Q: What does r2SCAN on r2SCAN+rVV10 geometries give for a surface N atom (bonded to 2 Si, and to Hf of the adsorbate; 1.5 Å below the adsorbate-free surface's top heavy atom) beside the adsorbed product of the step Hf-N-H* + SiH2Cl2 → Hf-N-SiH2Cl* + HCl (earlier: HfCl4 binds at N-H and loses Cl as HCl, then NH3 replaces the grafted group's Cl with NH2, releasing HCl (three times)) on (0001) surface of β-Si3N4 with NH2 and NH coverages of 6.0 and 6.0 nm⁻² (coverage = 0.67/nm2) (remark: the product may have lower forms)?
A: The N Bader charge (ground state) is -2.16 e and the Bader atomic charge q(N) in the core-hole final state, hole charge counted is -1.63 e.